Simulation summary

Crystal, Symmetry, Functional, Remark, ΔEf [eV/atom], experiment
LaNi₃B₂, P6/mmm, PBEsol, -, -0.4, -
Ca₃SeTe₂, P6̄m2, r2SCAN, -, -2.0, -
Co₂Cu₃Al₃, P6̄m2, MACE-MPA-0 (machine-learned potential), -, -0.2, -
C15 ZrZn₂, -, LDA, -, -0.4, formation enthalpy = -148 kJ/mol (298 K)
CoNiSi₄, R3̄m, WC, -, -0.5, -
Y₂O₃ (yttrium(III) oxide), R3̄c, PBE, -, -3.6, Y2O3 (Ia-3): formation enthalpy = -1906.7 kJ/mol
HfMoO₅, I4mm, r2SCAN, -, -2.7, -
Al₃B₅Si, Amm2, r2SCAN+D3(BJ), doubtful: it includes the strain energy of another functional's geometry, 0.2, -
NaAg₂, Fd3̄m, vdW-DF-cx, -, 0.0, -
TaSnPt₂Te₈, P2/m, LDA, doubtful: it includes the strain energy of another functional's geometry, -0.2, -
ScInBN₃, C2/m, PET-OMat-S (machine-learned potential), -, -0.4, -
CdHg₄Se₅, R3m, PET-MAD-S 1.6+D3(BJ) (machine-learned potential), -, -0.3, -
La₂ScLuO₆, P3m1, revPBE, doubtful: it includes the strain energy of another functional's geometry, -3.3, -
cubic monostrontium ruthenate, Pm3̄m, r2SCAN, doubtful: it includes the strain energy of another functional's geometry, -2.1, -
AgHgIn₆, P6̄m2, PET-MAD-S 1.6 (machine-learned potential), doubtful: it relaxed to a cell whose proportions differ from the given one's by over 8%, 0.0, -
KMgBi, P4/nmm, PET-OMat-S (machine-learned potential), -, -0.5, -